First-principles data

According to MACE-MPA-0 (machine-learned potential), orthorhombic Y4SO5 [P21212, No. 18] (remark: doubtful: the cell and its end members may not have kept one structure) has a ΔE_mix vs. Pbcn Y2O3 and Pbcn Y2S3 of 77.28 meV per atom.